Calculated properties

crystal; space group; theory; result
SnNi4La2Sb3; P-4m2, #115; DFT (r2SCAN); "unscreened plasma energy of free electrons 3.99 eV; least unscreened plasma energy over polarisations 3.30 eV; lowest plasmon 14.81 eV; sunlight absorbed by an opaque piece 48 %; daylight through a 10 nm film 32 %; width of hyperbolic range 0.00 eV"
Ru2Mg3La3; C2/m, #12; DFT (r2SCAN); "width of hyperbolic range 0.00 eV; mean interband ε2 from 800 to 2500 nm 34"
ordered Rb0.5Na0.5TlBr4; I-4, #82; hybrid DFT (HSE06); "calculated least direct gap 2.57 eV; calculated band gap with spin-orbit coupling 2.46 eV; calculated least direct gap with spin-orbit coupling 2.46 eV"
MoOF; C2/m; r²SCAN+U+rVV10; "elastic constant (C44) 50.5 GPa; elastic constant (C55) 50.8 GPa; elastic constant (C66) 64.4 GPa; elastic constant (C15) -35.9 GPa; elastic constant (C25) -20.5 GPa; elastic constant (C35) -68.3 GPa"